harmonic transition-state theory on optB88-vdW//rev-vdW-DF2 predicts that the reaction CH3C(C)CCH3* + O* → CH3C(C)CCH2* + OH* on Ru(0001) (remark: the same calculation in rev-vdW-DF2 missed its lab check on barriers) has a log10 of the site-normalized forward rate constant in s⁻¹ at unit coverages, 200 °C of -1.2, a log10 of the site-normalized forward rate constant in s⁻¹ at unit coverages, 300 °C of 1.2, a log10 of the site-normalized forward rate constant in s⁻¹ at unit coverages, 400 °C of 2.9 and a log10 of the reverse rate coefficient in s⁻¹ per surface site at 300 °C, for unit coverages of the reacting species of 4.8.
harmonic transition-state theory on r2SCAN+rVV10//rev-vdW-DF2 gives the reaction NH2* + O* → NH* + OH* on Mo(110) (remark: the same calculation in rev-vdW-DF2 missed its lab check on barriers) a log10 of the site-normalized forward rate constant in s⁻¹ at unit coverages, 200 °C of 3.7, a log10 of the site-normalized forward rate constant in s⁻¹ at unit coverages, 300 °C of 5.3, a log10 of the site-normalized forward rate constant in s⁻¹ at unit coverages, 400 °C of 6.4 and a log10 of the reverse rate coefficient in s⁻¹ per surface site at 300 °C, for unit coverages of the reacting species of 6.2.